According to DFT-r2SCAN, Pt2HfAl intermetallic (space group P63/mmc) has an E_form of -1.23 eV atom⁻¹.

At the r²SCAN+U level, cerium(IV) germanate (CeGeO4) (space group I41/a) shows a magnetic moment per atom of 0.00 μ_B/atom.